DFT results

When ZnO (wurtzite, P63mc) is measured, the thermal conductivity is 60 W/(m K) (in the basal plane) and the thermal conductivity is 69 W/(m K) (along c). According to DFT (r2SCAN), ZnO (P6_3mc) (at T = 300 K) has a κL along a of 36 W/m-K, a LTC along the b-axis of 36 W/m-K and a phonon thermal conductivity parallel to c of 32 W/m-K.

At the DFT (r2SCAN) level, GaNiNd3S7 (P6_3) (at T = 600 K) shows a lattice thermal conductivity of 0.94 W/m-K, a κL (isotopically pure) of 0.95 W/m-K, a lattice thermal conductivity of a polycrystal with 100 nm grains of 0.81 W/m-K, a lattice component of thermal diffusivity of 0.51 mm²/s, a constant-volume volumetric heat capacity ρc_v of 1.85 MJ/(m³ K) and a heat-capacity-weighted anharmonic phonon linewidth as a percentage of frequency of 4.9.

At the DFT (r2SCAN) level, Au2CaO4 (I4_1/a) (at T = 600 K) shows a κL along a of 5.2 W/m-K, a LTC along the b-axis of 5.2 W/m-K and a phonon thermal conductivity parallel to c of 5.8 W/m-K.

According to DFT (r2SCAN), olivine ZnTm2S4 (at T = 300 K) has a κL along a of 3.6 W/m-K, a LTC along the b-axis of 5.1 W/m-K and a phonon thermal conductivity parallel to c of 4.9 W/m-K.